Within SCAN, an isolated sheet of ordered W0.5Mo0.5O3 in Pm (1 layer) (remark: doubtful) is found to have an electron affinity of 7.17 eV.
IrNiSi2 in Pmn21 was studied in DFT-PBE, where its lattice constant a equals 3.477 Å, its lattice constant b equals 5.265 Å, its lattice constant c equals 5.915 Å, its density equals 9.418 g/cm³, its mean distance to the nearest neighbour equals 2.368 Å and its shortest distance between two atoms equals 2.361 Å.